Crystal, Symmetry, Case, Functional, Remark, Result
diamond-cubic Ge, -, "substitutional Os, most favourable atomic arrangement for each defect charge", HSEsol, -, "lowest principal value of the elastic dipole (positive if it expands the crystal) (charge -1, Fermi level at the valence band top) -3.2 eV; middle principal value of the elastic dipole (positive if it expands the crystal) (charge -1, Fermi level at the valence band top) -2.7 eV; highest principal value of the elastic dipole (positive if it expands the crystal) (charge -1, Fermi level at the valence band top) 3.2 eV"
4H-SiC, -, "pair made of vanadium substituting for Si and a Si monovacancy, most favourable atomic arrangement for each defect charge", DD-r²SCAN, the spin is unsure; not checked against measurements, "lowest principal value of the elastic dipole (positive if it expands the crystal) (charge -1, Fermi level at the valence band top) 3.1 eV; middle principal value of the elastic dipole (positive if it expands the crystal) (charge -1, Fermi level at the valence band top) 7.8 eV; highest principal value of the elastic dipole (positive if it expands the crystal) (charge -1, Fermi level at the valence band top) 9.1 eV"
diamond cubic Si, Fd-3m, "Bi on Si's site next to Pt on Si's site, in its lowest form at each charge", HSE06 hybrid DFT, the spin is unsure, lowest principal value of the elastic dipole (positive if it expands the crystal) (charge 0) 0.6 eV; middle principal value of the elastic dipole (positive if it expands the crystal) (charge 0) 7.8 eV; highest principal value of the elastic dipole (positive if it expands the crystal) (charge 0) 17.0 eV
A-La₂O₃, -, "interstitial Au atom, lowest-energy structure on the migration pathway", HSE06 hybrid DFT, a rival form or path lies close; not checked against measurements, "lowest principal value of the elastic dipole (positive if it expands the crystal) (charge +1, Fermi level at the valence band top) 13.6 eV; middle principal value of the elastic dipole (positive if it expands the crystal) (charge +1, Fermi level at the valence band top) 15.3 eV; highest principal value of the elastic dipole (positive if it expands the crystal) (charge +1, Fermi level at the valence band top) 31.6 eV"
wurtzite GaN, "P6₃mc, No. 186", "pair made of F substituting for N and Mg substituting for Ga, most favourable atomic arrangement for each defect charge", r2SCAN meta-GGA, not checked against measurements, "lowest principal value of the elastic dipole (positive if it expands the crystal) (charge -1, Fermi level at the valence band top) 0.7 eV; middle principal value of the elastic dipole (positive if it expands the crystal) (charge -1, Fermi level at the valence band top) 9.2 eV; highest principal value of the elastic dipole (positive if it expands the crystal) (charge -1, Fermi level at the valence band top) 16.1 eV"
hexagonal GeO₂, -, "pair made of Y substituting for Ge and an O monovacancy, most favourable atomic arrangement for each defect charge", DD-r²SCAN, not checked against measurements, "lowest principal value of the elastic dipole (positive if it expands the crystal) (charge +1, Fermi level at the valence band top) -2.3 eV; middle principal value of the elastic dipole (positive if it expands the crystal) (charge +1, Fermi level at the valence band top) -1.1 eV; highest principal value of the elastic dipole (positive if it expands the crystal) (charge +1, Fermi level at the valence band top) 3.2 eV"
cubic GaP, -, "pair made of Zn substituting for Ga and an interstitial H atom, most favourable atomic arrangement for each defect charge", DD-r²SCAN, not checked against measurements, lowest principal value of the elastic dipole (positive if it expands the crystal) (charge 0) 4.2 eV; middle principal value of the elastic dipole (positive if it expands the crystal) (charge 0) 4.2 eV; highest principal value of the elastic dipole (positive if it expands the crystal) (charge 0) 6.9 eV
zinc blende InP, "F4̄3m, No. 216", "pair made of O substituting for P and Sn substituting for In, most favourable atomic arrangement for each defect charge", r2SCAN meta-GGA, -, lowest principal value of the elastic dipole (positive if it expands the crystal) (charge 0) -11.1 eV; middle principal value of the elastic dipole (positive if it expands the crystal) (charge 0) -11.1 eV; highest principal value of the elastic dipole (positive if it expands the crystal) (charge 0) 2.1 eV
sapphire (Al₂O₃), -, "pair made of Cl substituting for O and Cl substituting for O, most favourable atomic arrangement for each defect charge", DD-r²SCAN, not checked against measurements, "lowest principal value of the elastic dipole (positive if it expands the crystal) (charge +2, Fermi level at the valence band top) 29.7 eV; middle principal value of the elastic dipole (positive if it expands the crystal) (charge +2, Fermi level at the valence band top) 36.0 eV; highest principal value of the elastic dipole (positive if it expands the crystal) (charge +2, Fermi level at the valence band top) 60.4 eV"
wurtzite ZnO, "P6₃mc, No. 186", "Os substituting for Zn, most favourable atomic arrangement for each defect charge", HSE06 hybrid DFT, the spin is unsure; not checked against measurements, "lowest principal value of the elastic dipole (positive if it expands the crystal) (charge +1, Fermi level at the valence band top) 3.6 eV; middle principal value of the elastic dipole (positive if it expands the crystal) (charge +1, Fermi level at the valence band top) 7.8 eV; highest principal value of the elastic dipole (positive if it expands the crystal) (charge +1, Fermi level at the valence band top) 13.5 eV"
quartz (SiO₂), "P3₂21, No. 154", "pair made of C substituting for O and Zr substituting for Si, most favourable atomic arrangement for each defect charge", HSE06 hybrid DFT, depends on the cell's size; not checked against measurements, "lowest principal value of the elastic dipole (positive if it expands the crystal) (charge +2, Fermi level at the valence band top) -17.6 eV; middle principal value of the elastic dipole (positive if it expands the crystal) (charge +2, Fermi level at the valence band top) 2.6 eV; highest principal value of the elastic dipole (positive if it expands the crystal) (charge +2, Fermi level at the valence band top) 16.2 eV"
rock salt MgO, -, "pair made of Al substituting for Mg and Li substituting for Mg, most favourable atomic arrangement for each defect charge", DD-r²SCAN, not checked against measurements, lowest principal value of the elastic dipole (positive if it expands the crystal) (charge 0) -6.1 eV; middle principal value of the elastic dipole (positive if it expands the crystal) (charge 0) -5.0 eV; highest principal value of the elastic dipole (positive if it expands the crystal) (charge 0) -4.9 eV
rutile SnO₂, -, "pair made of Al substituting for Sn and In substituting for Sn, most favourable atomic arrangement for each defect charge", HSE06 hybrid DFT, the pair may not be bound; not checked against measurements, "lowest principal value of the elastic dipole (positive if it expands the crystal) (charge -2, Fermi level at the valence band top) -5.8 eV; middle principal value of the elastic dipole (positive if it expands the crystal) (charge -2, Fermi level at the valence band top) -3.6 eV; highest principal value of the elastic dipole (positive if it expands the crystal) (charge -2, Fermi level at the valence band top) -0.8 eV"
rhombohedral LaAlO₃, "R3̄c, No. 167", "pair made of N substituting for O and N substituting for O, most favourable atomic arrangement for each defect charge", DD-r²SCAN, "rough, as the host's stress is far from linear; the supercell may bias an open shell's anisotropy; not checked against measurements", "lowest principal value of the elastic dipole (positive if it expands the crystal) (charge +3, Fermi level at the valence band top) 15.5 eV; middle principal value of the elastic dipole (positive if it expands the crystal) (charge +3, Fermi level at the valence band top) 20.3 eV; highest principal value of the elastic dipole (positive if it expands the crystal) (charge +3, Fermi level at the valence band top) 21.1 eV"
BN, F-43m, "Be on B's site next to Mg on B's site, in its lowest form at each charge", r2SCAN meta-GGA, the pair may not be bound; not checked against measurements, "lowest principal value of the elastic dipole (positive if it expands the crystal) (charge -2, Fermi level at the valence band top) 29.0 eV; middle principal value of the elastic dipole (positive if it expands the crystal) (charge -2, Fermi level at the valence band top) 33.6 eV; highest principal value of the elastic dipole (positive if it expands the crystal) (charge -2, Fermi level at the valence band top) 35.2 eV"
zinc blende Si₀.₅Ge₀.₅, -, "Ni substituting for Si, ordered alloy, lowest-energy configuration for each charge state", DD-r²SCAN, the spin is unsure; not checked against measurements, "lowest principal value of the elastic dipole (positive if it expands the crystal) (charge -1, Fermi level at the valence band top) -9.0 eV; middle principal value of the elastic dipole (positive if it expands the crystal) (charge -1, Fermi level at the valence band top) -3.0 eV; highest principal value of the elastic dipole (positive if it expands the crystal) (charge -1, Fermi level at the valence band top) 4.4 eV"
β-Si₃N₄, "P6₃/m, No. 176", "pair made of Al substituting for Si and C substituting for N, most favourable atomic arrangement for each defect charge", r2SCAN meta-GGA, the pair may not be bound; the supercell may bias an open shell's anisotropy; not checked against measurements, "lowest principal value of the elastic dipole (positive if it expands the crystal) (charge -1, Fermi level at the valence band top) 10.8 eV; middle principal value of the elastic dipole (positive if it expands the crystal) (charge -1, Fermi level at the valence band top) 12.6 eV; highest principal value of the elastic dipole (positive if it expands the crystal) (charge -1, Fermi level at the valence band top) 17.2 eV"
sinoite (Si₂N₂O), -, "pair made of C substituting for N and an O monovacancy, most favourable atomic arrangement for each defect charge", DD-r²SCAN, not checked against measurements, "lowest principal value of the elastic dipole (positive if it expands the crystal) (charge -1, Fermi level at the valence band top) -12.7 eV; middle principal value of the elastic dipole (positive if it expands the crystal) (charge -1, Fermi level at the valence band top) 1.5 eV; highest principal value of the elastic dipole (positive if it expands the crystal) (charge -1, Fermi level at the valence band top) 5.5 eV"